As dangling bond with one As, one Ga and one In back-bond near the Al2O3/As-terminated In0.5Ga0.5As(001) interface, 1.3 Å into the In0.5Ga0.5As from interface 1, the upper As-terminated (001) face of In0.5Ga0.5As against Al2O3, total charge 0, reaction: As-H + H2O → As-OH + H2 by HSE06 + transition-state theory with a kT/h prefactor (remark: one path at one site in one model; an end point may not be fully relaxed; more than one step, with one saddle converged; not checked against measurements) -> log10 of the forward rate constant (s⁻¹) from the ZPE-corrected barrier at 125 °C -6.9, log10 of the forward rate constant (s⁻¹) from the ZPE-corrected barrier at 400 °C 1.4, log10 of the ZPE-corrected reverse rate constant in s⁻¹ at 125 °C -1.7, log10 of the ZPE-corrected reverse rate constant in s⁻¹ at 400 °C 4.5
the reaction SiHBr* → SiH* + Br* on Si-terminated Mo3Si(110) by rev-vdW-DF2 -> Si-Br bond length in the transition state (breaking bond) 2.83 Å, ν‡ (magnitude of the imaginary frequency, fixed slab) 129 cm⁻¹, transition-state net Bader charge of the adsorbate -0.40 e, ΔE_ZPE‡ for the forward reaction -0.03 eV
the gas-phase dissociation HfF4(NHMe2)⁻ → HfF4⁻ + HNMe2 by ωB97M-V//ωB97X-D3(BJ) (remark: not checked against measurements; the ion is at best metastable; a dipole-bound anion wouldn't show in this basis) -> D(0 K) 0.47 eV
AlN(10-10), with one F on each top Al and one H on each top N, after adsorbing 1.1 HF per nm², 0.93 nm² cell by r2SCAN+rVV10 (remark: from a provisional projection) -> mean H-F ICOHP for added H bonded to 1 F -9.37 eV, mean H-F bond order (ICOBI) for added H bonded to 1 F 0.67